Computed values

compound, symmetry, theory, bulk modulus B_0 [GPa], observed
diindium pentatelluride(I), Cc, r2SCAN+rVV10, 19, -
Mg2MnF6, P42/mnm, r²SCAN, 102, -
Al2GeS, Pna21, r²SCAN, 69, -
wurtz-stannite Ag2HgGeS4, -, r2SCAN+rVV10, 62, -
ScZr6N8, Fm-3m, r²SCAN, 239, -
CsNb4O5F, P4/mmm, r²SCAN, 152, -
ZrTaC2, R-3m, PBEsol, 290, -
Be2SnSiAs4, I-4, r²SCAN, 75, -
Gd3ScO6, R-3, r²SCAN, 150, -
luzonite-type InGa3As4, -, r2SCAN+rVV10, 70, -
La2Cu2Tl, Cmmm, PBEsol, 60, -
CuAs2O6, C2/m, r2SCAN+U, 163, -
Re17Fe12, I-43m, r²SCAN, 299, -
ZnSnSbAs, Cc, r²SCAN, 54, -
CsGeTaS5, P-1, r2SCAN+rVV10, 23, -
Ca2Cu3Ga6, P-62m, r²SCAN, 74, -
Pt, Fm-3m, r²SCAN, 272, bulk modulus = 278.3 GPa (fcc)
AgZn2AlS4, I-42m, r²SCAN, 75, -
TmY15O24, C2, r²SCAN, 150, -
CaNi5, P6/mmm, r²SCAN, 139, -
Zr4N, Cmce, r²SCAN, 118, -
Rb2SnO2, P212121, r²SCAN, 20, -
YSc3Ni4, R-3m, r²SCAN, 96, -
Re4As5S4, F-43m, r²SCAN, 103, -